First-principles data

According to r2SCAN, ScCu2GaO4 in P-3m1 ((0001) biaxial strain, ε = -1.5%) has an E_strain of 4.478 meV atom⁻¹ and a ⟨σ∥⟩ (tension positive) of -4.149 GPa.

According to LDA, CdGe2I6 in P-3m1 (+3% biaxial strain in the (0001) plane) has an E_strain of 9.135 meV atom⁻¹ and a ⟨σ∥⟩ (tension positive) of 1.426 GPa.

According to PBE, ScZnInO4 in R3m ((0001) plane strained biaxially by +2%, remaining dimensions unchanged) has an E_strain of 10.76 meV atom⁻¹ and a ⟨σ∥⟩ (tension positive) of 6.622 GPa.

At the PBEsol level, KAgAlF5 in Pmmm (shear strain of +2.25% between the [001] and [100] directions) shows an E_strain of 0.319 meV atom⁻¹ and a τ of 0.303 GPa.

According to SevenNet-l3i5 (machine-learned potential), Ga6AlP2As5 in Cm (uniaxial strain ∥ [100]: +1%, transverse dimensions constant) has an E_strain of 0.704 meV atom⁻¹ and a stress along the uniaxial loading direction (positive for tension) of 0.992 GPa.

At the PBEsol level, In2Ga2PAs2Sb in Pmm2 (-1.6% uniaxial strain along [001]) shows an E_strain of 1.201 meV atom⁻¹ and a stress along the uniaxial loading direction (positive for tension) of -0.877 GPa.

According to SevenNet-l3i5 (machine-learned potential), Co2Ni2SiGe3 in Pm (+1.6% biaxial strain in the (001) plane) has an E_strain of 3.315 meV atom⁻¹ and a ⟨σ∥⟩ (tension positive) of 2.481 GPa.

According to PBE+D3(BJ), InTaAs2Cl2 in Pm ((001) biaxial strain, ε = +1.6%) has an E_strain of 1.912 meV atom⁻¹ and a ⟨σ∥⟩ (tension positive) of 0.793 GPa.

According to PET-MAD-S 1.6 (machine-learned potential), SrCd2As2 in P-3m1 ((0001) biaxial strain, ε = +1.2%) has an E_strain of 2.406 meV atom⁻¹ and a ⟨σ∥⟩ (tension positive) of 1.218 GPa.

According to PBE, CsSnIBr2 perovskite in P4/mmm (under uniaxial strain of -2% in the [110] direction) has an E_strain of 1.158 meV atom⁻¹ and a stress along the uniaxial loading direction (positive for tension) of -0.411 GPa.

According to PBEsol, InGaO3 in R3c (-0.8% uniaxial strain along [11-20]) has an E_strain of 0.496 meV atom⁻¹ and a stress along the uniaxial loading direction (positive for tension) of -1.803 GPa.

At the r2SCAN level, hieratite (K2SiF6) (under uniaxial strain of +3% in the [111] direction) shows an E_strain of 1.244 meV atom⁻¹ and a stress along the uniaxial loading direction (positive for tension) of 0.923 GPa.

At the SevenNet-l3i5 (machine-learned potential) level, monoclinic HfO2 in P21/c (+3% uniaxial strain along [100], other dimensions held) shows an E_strain of 10.73 meV atom⁻¹ and a stress along the uniaxial loading direction (positive for tension) of 9.782 GPa.

At the SevenNet-l3i5 (machine-learned potential) level, SrZn2Ge2 in I4/mmm (under uniaxial strain of +2% in the [100] direction) shows an E_strain of 1.193 meV atom⁻¹ and a stress along the uniaxial loading direction (positive for tension) of 0.899 GPa.

At the GFN1-xTB (tight binding) level, InGaP2 in P3m1 (+1.6% biaxial strain in the (0001) plane, other dimensions held) shows an E_strain of 6.063 meV atom⁻¹ and a ⟨σ∥⟩ (tension positive) of 2.437 GPa.

According to LDA, AlInSb2 in P-4m2 (+1.5% uniaxial strain along [001], other dimensions held) has an E_strain of 1.555 meV atom⁻¹ and a stress along the uniaxial loading direction (positive for tension) of 1.080 GPa.